First-principles data

## orthorhombic Ba3Pb2B3O9Cl (space group C2221, no. 20)
a fit to the RPA's screening (on r2SCAN's bands) results
reciprocal screening length: 1.31 Å⁻¹

## monoclinic Be2ZnSi3N6 (space group C2, no. 5)
a fit to the RPA's screening (on r2SCAN's bands) results
reciprocal screening length: 1.48 Å⁻¹

## Rb2GeF6 (space group I-42m)
a fit to the RPA's screening (on r2SCAN's bands) results
reciprocal screening length: 1.30 Å⁻¹

## rhombohedral Bi2O3 (space group R3, no. 146)
a fit to the RPA's screening (on r2SCAN's bands) results
reciprocal screening length: 1.21 Å⁻¹

## spinel Al2ZnSe4
a fit to the RPA's screening (on r2SCAN's bands) results
reciprocal screening length: 1.24 Å⁻¹

## Rb3Y(AsO4)2 (space group P-3m1)
a fit to the RPA's screening (on r2SCAN's bands) results
reciprocal screening length: 1.35 Å⁻¹

## cubic LaF3 (space group Pm-3n, no. 223)
a fit to the RPA's screening (on r2SCAN's bands) results
reciprocal screening length: 1.52 Å⁻¹

## orthorhombic Ga2O3 (space group Immm, no. 71)
a fit to the RPA's screening (on r2SCAN's bands) results
reciprocal screening length: 1.47 Å⁻¹

## α-ErLiO2
a fit to the RPA's screening (on r2SCAN's bands) results
reciprocal screening length: 1.37 Å⁻¹

## BaCl2 (space group P63/mmc)
a fit to the RPA's screening (on r2SCAN's bands) results
reciprocal screening length: 1.32 Å⁻¹

## orthorhombic BaTe2O7 (space group Cmcm, no. 63)
a fit to the RPA's screening (on r2SCAN's bands) results
reciprocal screening length: 1.41 Å⁻¹

## AlPO4 (space group P-1)
a fit to the RPA's screening (on r2SCAN's bands) results
reciprocal screening length: 1.42 Å⁻¹

## monoclinic Re2BaO7 (space group C2/c, no. 15)
a fit to the RPA's screening (on r2SCAN's bands) results
reciprocal screening length: 1.36 Å⁻¹

## cubic MgSe (space group Pm-3n, no. 223)
a fit to the RPA's screening (on r2SCAN's bands) results
reciprocal screening length: 1.06 Å⁻¹

## monoclinic MgGeO3 (space group Cc, no. 9)
a fit to the RPA's screening (on r2SCAN's bands) results
reciprocal screening length: 1.33 Å⁻¹